Q: What does HSE06 ΔSCF on r²SCAN+rVV10 geometries give for a C atom (in a molecule with no bond to the surface; bonded to 3 H and C) of intact adsorbed EtCOOH on α-cristobalite SiO2 (101) with a trimethylsiloxy grafting density of 2.4 nm⁻² and a surface OH density of 2.4 nm⁻² (adsorption density 0.61 nm⁻²) (remark: not checked against measurements; one of several forms of this termination; at best metastable, as a reacted form is lower)?
A: The carbon 1s core-level binding-energy shift relative to C bonded to 3 H and C in propanoic acid vapour is -0.92 eV.

Task: estimate the PBEsol ΔSCF on r²SCAN+rVV10 geometries result for a C atom (bonded to 3 F and C; one of 2 alike) of intact adsorbed hexafluoroacetylacetone (enol) on HfO2(001) (monoclinic, aminated, 3.8 bridging NH2 + 3.8 bridging OH per nm²) (adsorption density 0.95 nm⁻²) (remark: not checked against measurements; the surface is metastable, as it has a lower form; at best metastable, as a reacted form is lower; a bond of the surface opens).
Answer: C 1s core-level shift relative to C bonded to 3 F and C in gas-phase Hhfac, averaged over 2 such atoms -2.53 eV